{"formula": "a-InGaZnO4 obtained at a quenching rate of 3 K ps⁻¹", "case": "O atom (bonded to 2 In and 1 Ga at 1.83 to 2.12 Å), quenched structure 2, no defects", "xc": "r2SCAN meta-GGA", "remark": "such values missed their lab check; a learned potential made the glass", "¹⁷O QCC (C_Q) [MHz]": 5.61, "electric-field-gradient (EFG) asymmetry η": 0.53}